Computed values

With HSE, we obtain for trigonal Na3Sc3Ag6As4P2 (space group P321) (remark: doubtful: it includes the strain energy of another functional's geometry) a ΔE_mix vs. P-62m NaScAg2As2 and P-62m NaScAg2P2 of 0.173 meV/atom.